Compound	Space group	Case	Functional	Remark	Result
polar orthorhombic (Pca21) HfO2 with Sn on 6.25% of the cation sites	-	(111) film at -2% biaxial strain, one quasi-random Hf30Sn2O64 cell, uniform polarization reversal with oxygen crossing the cation planes, through Pbcm	r2SCAN+rVV10	-	volume per cation site (at the transition state) 31.81 Å³; calculated band gap (at the transition state) 4.63 eV
AlN(0001) with 0.75 F per top-layer Al atom	-	surface Al atom (bonded to 3 N and F; 1.8 Å below the adsorbate-free surface's top heavy atom; Al-N 1.87 to 1.93 Å, Al-F 1.91 Å) beside intact adsorbed Hf(NMe2)4, 1.00 nm⁻² coverage	HSE06 ΔSCF on r2SCAN+rVV10 geometries	its lab check passed, but had no case like this; the slab has an unscreened polarization field; partly dissociated, with a bond stretched by over 18%; the slab's own field lowers the top's lines by roughly 0.55 eV against the substrate's; a bond of the surface opens	core-level Al 2p3/2 binding-energy shift (relative to the substrate's own line) 0.82 eV
atomic I adsorbed on Si-terminated tetragonal WSi2(112) precovered with 5.6 I per nm²	-	1.24 nm² cell	r2SCAN+rVV10//rev-vdW-DF2	the same calculation in rev-vdW-DF2 missed its lab check on clean surfaces; the surface itself rearranges; the layer rearranges into a higher form than its reference, and a lower one may exist; the layer has a lower arrangement that the search missed; may include a further rebuilding of the surface	adsorption energy (negative if bound) -1.72 eV; change in adsorption energy from the clean surface (positive if weaker) 1.12 eV
a-HfO2 functionalized with OH at 6.7 groups/nm²	-	N atom (bonded to 2 C and Mo; accepting an H bond from O) of intact adsorbed Mo(NMe2)4, 0.84 nm⁻² coverage	HSE06 ΔSCF on r2SCAN+rVV10 geometries	not checked against measurements; one small patch, and a learned potential made the glass; a lower magnetic state wasn't used; at best metastable, as a reacted form is lower	core-level N 1s binding-energy shift (relative to N bonded to 2 C and Mo in gaseous Mo(NMe2)4) -0.88 eV
cubic Al-Sc compound Al3Sc	Pm-3m	Br interstitial defect, most stable site, Br takes a site of Al and pushes that atom out, Br next to 9 Al and 4 Sc, host Al displaced off the lattice sites	r2SCAN	-	vibrational energy ħω of Br in the fixed host (lowest of three modes) 11 meV; vibrational energy ħω of Br in the fixed host (middle of three modes) 11 meV; vibrational energy ħω of Br in the fixed host (highest of three modes) 15 meV
the reaction Si2Cl6* → SiCl2SiCl3* + Cl* on Ni/Si-terminated NiSi(111) precovered with 2.6 PF3 per nm²	-	1.16 nm² cell	harmonic transition-state theory on RPBE//rev-vdW-DF2	the saddle is mainly another motion than the bond's breaking; may be too fast, as any rise to the separated fragments isn't counted; the reactant is unbound in this method, so this means little	log10 of the forward rate constant in s⁻¹ (200 °C) -3.6; log10 of the forward rate constant in s⁻¹ (300 °C) -0.9; log10 of the forward rate constant in s⁻¹ (400 °C) 1.0
cubic Mo3Si (molybdenum silicide)	Pm-3n	vacancy-mediated Nb diffusion, on the Mo sublattice, in a pair with one Mo vacancy	r2SCAN	-	Bader charge of Nb (in the lowest state) 0.96 e; magnetic moment of Nb (in the lowest state) 0 μB; relaxation volume (in the lowest state) -3.7 Å³; shortest Nb-Mo distance (in the lowest state) 2.59 Å; shortest Nb-Si distance (in the lowest state) 2.67 Å
bilayer of SnSSe (Se-Sn-S from the bottom) on SnSSe (S-Sn-Se from the bottom) in AbC AcB stacking	-	bottom-up stacking notation, uppercase anions	LDA	not checked against measurements	valence band maximum relative to the vacuum above -6.330 eV; conduction band minimum relative to the vacuum above -5.678 eV
Si3N4-on-silicon system with (111) substrate orientation	-	N atom (bonded to 1 H at 1.01 Å and 2 Si at 1.69 to 1.73 Å; 3.2 Å from the defect's centre; 5.0 Å into the amorphous Si3N4 from the other interface) at an N vacancy (charge 0; spin moment 1 μB; 4.2 Å into the amorphous Si3N4 from the interface) in a stack	PBEsol ΔSCF on HSE06 geometries	atoms' shifts narrowly missed their lab check; one small model of the interface; the mean of any spin-split line; atoms move off their sites	core-level N 1s binding-energy shift (relative to the mean line inside the amorphous Si3N4 without the defect) 0.01 eV
Si3N4	-	knocked-on silicon atom, β-Si3N4 type, site 4-fold coordinated by N, 182-atom simulation cell at 0 K, initial velocity along [-0.9 -0.1 1 -0.09], 56° from head-on with a bonded atom, N lying 3.0 Å along the initial line of flight and 1.3 Å off it	r2SCAN molecular dynamics	-	greatest kinetic energy of any other atom (after a recoil of 32.6 eV) 3.7 eV; greatest kinetic energy of any other atom (after a recoil of 39.1 eV) 3.2 eV
second intermediate of Si-Si bond cleavage by OH⁻ in water, computed on the SiH2(SiH3)-SiH3 cluster model of silicon	-	4 further explicit waters, etchant at 1 mol/L, associative path; at this point: with the bond broken and a new group on the center	B3LYP-D4/C-PCM	-	Si-Si distance (bond to the leaving group) 4.102 Å; Si-O distance (new bond) 1.662 Å; angle between the new bond and the bond to the leaving group 48 degrees
reaction Al(CH3)(Cp)* → Al(CH3)* + (Cp)* on Al/Cu-terminated θ-CuAl2(101)	-	-	harmonic transition-state theory on rev-vdW-DF2	this method missed its lab check on barriers	log10 of the forward rate constant in s⁻¹ (200 °C) 10.4; log10 of the forward rate constant in s⁻¹ (300 °C) 10.7; log10 of the forward rate constant in s⁻¹ (400 °C) 11.0; log10 of the backward rate constant in s⁻¹ (300 °C, per site at unit coverages) 10.0
diamond cubic Si	Fd-3m	Pt on Si's site next to interstitial C, net spin 0 μB at charge 0 and 1 μB at charge -1, in a metastable form at charge -1	r2SCAN	the same atoms are lower as another defect; the spin is unsure; such energies were too low in their lab check	vertical emission energy if radiative (electron capture at charge 0) 0.22 eV; vertical photoionization energy (electron release from charge -1) 0.31 eV; vertical emission energy if radiative (hole capture at charge -1) 0.46 eV; vertical photoionization energy (hole release from charge 0) 0.56 eV
cubic C	Fd-3m	N-B pair (N_C–B_C), charge -1, Cs symmetry, atom: the defect's B, with 1 N and 3 C as neighbours	RPBE at r2SCAN's lattice	-	single-atom (Einstein) wavenumber (stiffest axis, with all other atoms held) 1019 cm-1
Si2H6 adsorbed on Si-terminated C54-TiSi2(111) precovered with 5.9 I per nm²	-	1.36 nm² cell	RPBE//rev-vdW-DF2	the same calculation in rev-vdW-DF2 missed its lab check on clean surfaces; the layer has a lower arrangement that the search missed	adsorption energy (negative if bound) 0.38 eV
Ga2O3 (amorphous)	-	Ga atom (bonded to 4 O; 3.93 Å from the defect) at an O vacancy (charge 0; the missing O was bonded to 3 Ga; nearest metals Ga at 1.4 Å, Ga at 1.6 Å, Ga at 2.3 Å, Ga at 3.1 Å and Ga at 3.6 Å)	r2SCAN	such values missed their lab check; a learned potential made the glass; the sign means little, as η is near 1	quadrupole coupling C_Q of ⁷¹Ga -25.2 MHz; field-gradient asymmetry η 0.96
TS of the silylation SiH3N(CH3)2(g) + Si2Cl6(g) → SiH3SiCl3(g) + SiCl3N(CH3)2(g)	-	singlet pathway	ωB97X-D3(BJ)	-	Si-N distance (breaking bond) 1.93 Å; Si-N Mayer bond order (breaking bond) 0.66; Si-Si distance (breaking bond) 3.18 Å; Si-Si Mayer bond order (breaking bond) 0.18; Si-Si distance (forming bond) 2.61 Å; Si-Si Mayer bond order (forming bond) 0.60
amorphous 4:1:1 indium-gallium-zinc oxide	-	O atom (bonded to 1 In, 1 Ga and 1 Zn; 3.75 Å from the defect) at an O vacancy (charge +2; the missing O was bonded to 2 In, 1 Ga and 1 Zn; nearest metals Zn at 2.2 Å, Ga at 2.3 Å, In at 2.5 Å, In at 2.5 Å and Ga at 3.2 Å)	LAK on r2SCAN geometries	such values missed their lab check; a learned potential made the glass; includes a lasting rearrangement of the glass	quadrupole coupling C_Q of ¹⁷O 4.77 MHz
Si-H bond scission in Si(SiH3)2(OH)-H by OH⁻ and N(CH3)4⁺ in aqueous solution (model of silicon)	-	3 additional explicit water molecules, 1 M preassociated etchant, alternative associative pathway, not the lowest path found	r2SCAN-D4/SMD//B3LYP-D4	this method missed its lab check	Gibbs energy barrier at 25 °C (largest rise from the reactants or any minimum reached first) 56.4 kJ/mol
GaN (gallium nitride)	-	Zn-F pair (Zn_Ga–F_N), charge 0, spin 1/2, about C1 symmetry, nucleus: Ga with 3 N at 1.95 to 1.96 Å, with the most spin	PBEsol on HSE06 geometries	this charge is never the stable one; the isotropic part lacks core polarization	isotropic ⁶⁹Ga hyperfine coupling a 1816 MHz; axial ⁶⁹Ga hyperfine coupling b (A∥ = a + 2b) 71.9 MHz
amorphous 1:3:6 indium-gallium-zinc oxide	-	O atom (bonded to 1 Ga and 2 Zn; 3.04 Å from the defect) at interstitial H (charge -1; as a hydroxyl; nearest metals Ga at 2.5 Å, Zn at 2.5 Å, In at 3.0 Å, In at 3.0 Å and Ga at 3.0 Å)	HSE06 on r2SCAN geometries	such values missed their lab check; a learned potential made the glass; it may ionize in a larger cell; metals trap two of the electrons, and in HSE06 such forms are almost never as stable as charge +1	quadrupole coupling C_Q of ¹⁷O 4.05 MHz
amorphous indium gallium oxide with an atomic In:Ga ratio of 1:2	-	In atom (bonded to 5 O; 3.19 Å from the defect) at an O vacancy holding one H (charge -1; as H on metal; the missing O was bonded to 3 Ga; nearest metals Ga at 1.6 Å, Ga at 2.1 Å, Ga at 2.9 Å, In at 3.1 Å and In at 3.4 Å)	LAK on r2SCAN geometries	such values missed their lab check, which had only other elements; a learned potential made the glass; metals trap two of the electrons, and in HSE06 such forms are almost never as stable as charge +1; includes a lasting rearrangement of the glass	quadrupole coupling C_Q of ¹¹⁵In 277 MHz
the reaction H2O* → OH* + H* on Mo(321) precovered with 9.0 CO per nm²	-	1.11 nm² cell	harmonic transition-state theory on r2SCAN+rVV10//rev-vdW-DF2	the same calculation in rev-vdW-DF2 missed its lab check on clean surfaces' barriers; the layer has a lower arrangement that the search missed; the layer rearranges into a higher form than its reference, and a lower one may exist; the search may have missed a lower arrangement of the layer; any barrier to entering the layer is left out	log10 of the reaction probability per collision from the gas (300 °C, if the layer doesn't block it) -1.4
α-cristobalite SiO2(101) surface with 4.9 single silanol groups/nm²	-	reaction O-SiHCl2* + H2O2 → O-SiHCl(OOH)* + HCl (co-reactant's ligand exchange; following O-H* + SiHCl3 → O-SiHCl2* + HCl; the grafted Si is bonded to one O of the surface), A_cell = 1.63 nm²	transition-state theory on HSE06-D3(BJ)//r2SCAN+rVV10 with a CCSD(T) cluster correction	r2SCAN+rVV10 missed its lab check on barriers; a higher saddle may lie on the way	log10 of the rate of crossing the barrier in s⁻¹ (from the gas at 1 Torr, per free site, 100 °C) -2.8; log10 of the rate of crossing the barrier in s⁻¹ (from the gas at 1 Torr, per free site, 200 °C) -2.3; log10 of the rate of crossing the barrier in s⁻¹ (from the gas at 1 Torr, per free site, 300 °C) -2.0; log10 of the rate of crossing the barrier in s⁻¹ (from the gas at 1 Torr, per free site, 400 °C) -1.8; log10 of the rate constant of crossing the barrier in s⁻¹ (from the adsorbed state, 100 °C) 1.7; log10 of the rate constant of crossing the barrier in s⁻¹ (from the adsorbed state, 200 °C) 3.6
gaseous TeMe(NHMe)	-	name: methyl(methylamido)tellurium	G0W0@ωB97X-D3(BJ)//ωB97X-D3(BJ)	not checked against measurements	binding energy of occupied level 8 (counted from the highest, with levels of like energy grouped) 16.0 eV; binding energy of occupied level 9 (counted from the highest, with levels of like energy grouped) 18.6 eV; binding energy of occupied level 10 (counted from the highest, with levels of like energy grouped) 21.8 eV; binding energy of occupied level 11 (counted from the highest, with levels of like energy grouped) 22.9 eV; binding energy of occupied level 12 (counted from the highest, with levels of like energy grouped) 27.2 eV
ordered Hf0.5Zr0.5O2	Pc	W-F pair (W_Hf–F_O), polar orthorhombic phase, Hf and Zr in alternate (001) planes, charge 0, spin 3/2, on the O site with 2 Hf and 1 Zr at a mean 2.11 Å, about C1 symmetry, nucleus: Zr with 7 O at 2.04 to 2.25 Å, 3.35 Å from the atom with the most spin	DD-PBE0 on HSE06 geometries	-	net spin on the atom (in its Voronoi cell) 0.009 electrons
the reaction SiH4* → SiH3* + H* on Si-terminated TaSi2(10-12) precovered with 6.5 I per nm²	-	1.53 nm² cell	harmonic transition-state theory on RPBE//rev-vdW-DF2	the surface itself rearranges; an adsorbed state may be short-lived; the barrier may be far too high, as the path may not begin at the reactant's lowest pose; the layer rearranges into a higher form than its reference, and a lower one may exist; the search may have missed a lower arrangement of the layer; getting through the layer probably has a higher barrier	log10 of the forward rate constant in s⁻¹ (200 °C) -8.1; log10 of the forward rate constant in s⁻¹ (300 °C) -5.0; log10 of the forward rate constant in s⁻¹ (400 °C) -2.7
amorphous 2:1:3 indium-gallium-zinc oxide	-	In atom (with a share of the trapped electrons; neighbours O at 2.06, 2.18 and 2.19 Å; nearest metal In at 2.74 Å; 4.54 Å from the defect) at interstitial H (charge -1; as a hydroxyl; nearest metals Zn at 2.4 Å, Zn at 2.5 Å, Ga at 2.5 Å, In at 2.8 Å and Ga at 3.0 Å)	r2SCAN	a learned potential made the glass; metals trap two of the electrons, and in HSE06 such forms are almost never as stable as charge +1; includes a lasting rearrangement of the glass	gain of s electrons in the atom's sphere (relative to the same atom without the defect) 0.12
ScAl	Pm-3m	Mn on Al's site, rich limits set by the pure elements or spontaneous vacancies, ignoring other compounds	r2SCAN	not checked against measurements	solution energy (Sc-rich, Mn from bulk Mn) -0.32 eV; solution energy (Al-rich, Mn from bulk Mn) 0.66 eV
4H-SiC	-	complex of vanadium replacing Si and As replacing Si, 4H polytype, charge 0, spin 1, on the hexagonal site of Si and the quasi-cubic site of Si, about Cs symmetry, nucleus: Si with 4 C at 1.83 to 1.91 Å, 3.1 Å from the atom with the most spin, mean of 2 alike	DD-PBE0 on HSE06 geometries	-	net spin on the atom (in its Voronoi cell) 0.009 electrons
Si0.5Ge0.5(100)-p(2×2) (clean, asymmetric-dimer model)	-	C atom (bonded to H, 2 C and O) of intact adsorbed iPrOH, 0.82 nm⁻² coverage	PBEsol ΔSCF on r2SCAN+rVV10 geometries	not checked against measurements; one random arrangement of the alloy; less sure, as electrons probably drifted into a level that the hole pulls down	core-level C 1s binding-energy shift (relative to C bonded to H, O and 2 C in gaseous iPrOH) -0.29 eV
gaseous GeF2(NH2)	-	name: amidodifluorogermanium	G0W0@ωB97X-D3(BJ)//ωB97X-D3(BJ)	not checked against measurements	binding energy of occupied level 1 (counted from the highest, with levels of like energy grouped) 9.8 eV; binding energy of occupied level 2 (counted from the highest, with levels of like energy grouped) 11.3 eV; binding energy of occupied level 3 (counted from the highest, with levels of like energy grouped) 12.2 eV; binding energy of occupied level 4 (counted from the highest, with levels of like energy grouped) 14.4 eV; binding energy of occupied level 5 (counted from the highest, with levels of like energy grouped) 14.6 eV; binding energy of occupied level 6 (counted from the highest, with levels of like energy grouped) 14.9 eV